{"formula": "tetragonal Ti₇MoN₈", "sg": "P4/mmm", "xc": "r2SCAN", "bulk modulus [GPa]": 296}
{"formula": "Na2AlO2", "sg": "R-3m", "xc": "r2SCAN", "bulk modulus [GPa]": 77}
{"formula": "cubic Sc₂Zr₆C₇", "sg": "Fm-3m", "xc": "r2SCAN", "bulk modulus [GPa]": 192}
{"formula": "orthorhombic Ti₂TaO₂N", "sg": "Amm2", "xc": "r2SCAN", "bulk modulus [GPa]": 250}
{"formula": "monoclinic HfI₂Cl₂", "sg": "P2/c", "xc": "r2SCAN+rVV10", "bulk modulus [GPa]": 12}
{"formula": "La3BiSe3", "sg": "R3c", "xc": "r2SCAN+rVV10", "bulk modulus [GPa]": 63}
{"formula": "monoclinic Ba₂MoO₃F₄", "sg": "Cc", "xc": "r2SCAN", "bulk modulus [GPa]": 64}
{"formula": "Cd2ZnBeS4", "sg": "I-4", "xc": "r2SCAN+rVV10", "bulk modulus [GPa]": 75}
{"formula": "tetragonal AlGe₂", "sg": "I4₁/amd", "xc": "r2SCAN", "bulk modulus [GPa]": 63}
{"formula": "tetragonal PaFeRu₂", "sg": "I4/mmm", "xc": "r2SCAN", "bulk modulus [GPa]": 177}
{"formula": "orthorhombic TiNb₂Si₆", "sg": "C222", "xc": "r2SCAN", "bulk modulus [GPa]": 173}
{"formula": "Ag3MgAl3S7", "sg": "R3", "xc": "r2SCAN", "bulk modulus [GPa]": 67}
{"formula": "CrMoO6", "sg": "P21/m", "xc": "r2SCAN+U+rVV10", "bulk modulus [GPa]": 46}
{"formula": "Ni3CuGe4", "sg": "Pm", "xc": "r2SCAN", "bulk modulus [GPa]": 106}
{"formula": "monoclinic TlCuGaO₄", "sg": "P2₁/m", "xc": "r2SCAN", "bulk modulus [GPa]": 153}
{"formula": "monoclinic Ga₃Al₅O₁₂", "sg": "Cm", "xc": "r2SCAN", "bulk modulus [GPa]": 196}
{"formula": "hexagonal Ti₂Ta₂AlC₃", "sg": "P6₃/mmc", "xc": "r2SCAN", "bulk modulus [GPa]": 224}
{"formula": "cubic RhInSb", "sg": "F-43m", "xc": "r2SCAN", "bulk modulus [GPa]": 113}
{"formula": "Rb2MgSiTe2Se2", "sg": "P21212", "xc": "r2SCAN+rVV10", "bulk modulus [GPa]": 23}
{"formula": "monoclinic Ag₂Hg₂SiSe₃S₂", "sg": "P2₁", "xc": "r2SCAN", "bulk modulus [GPa]": 48}
{"formula": "HAsO3", "sg": "C2/c", "xc": "r2SCAN+D4", "bulk modulus [GPa]": 75}
{"formula": "triclinic Na₂Mo₄O₁₃", "sg": "P-1", "xc": "r2SCAN", "bulk modulus [GPa]": 51}
{"formula": "orthorhombic sodium metasilicate", "sg": "Cmc2₁", "xc": "r2SCAN", "bulk modulus [GPa]": 69}
{"formula": "monoclinic Nb₂Mo₂O₁₁", "sg": "P2₁/c", "xc": "r2SCAN", "bulk modulus [GPa]": 131}
{"formula": "Mg2Cr8Ir4Pd9Ag", "sg": "P4/mmm", "xc": "r2SCAN", "bulk modulus [GPa]": 164}
{"formula": "rhombohedral Mg₉In₁₄GeS₃₂", "sg": "R3m", "xc": "r2SCAN", "bulk modulus [GPa]": 71}
{"formula": "tetragonal NaCu₄Cd₇", "sg": "P4/mbm", "xc": "PBEsol", "bulk modulus [GPa]": 75}
{"formula": "orthorhombic Tm₂ZrS₅", "sg": "Pnma", "xc": "r2SCAN+rVV10", "bulk modulus [GPa]": 97}
{"formula": "orthorhombic Pd₁₉Tl₅", "sg": "Pmmm", "xc": "r2SCAN", "bulk modulus [GPa]": 154}
{"formula": "rhombohedral tin sesquiselenide", "sg": "R-3m", "xc": "r2SCAN+rVV10", "bulk modulus [GPa]": 36}
{"formula": "monoclinic Na₂SeS₄", "sg": "P2₁/c", "xc": "r2SCAN+rVV10", "bulk modulus [GPa]": 18}
{"formula": "tetragonal Rb₃Mg₂Cl₇", "sg": "I4/mmm", "xc": "r2SCAN+rVV10", "bulk modulus [GPa]": 30}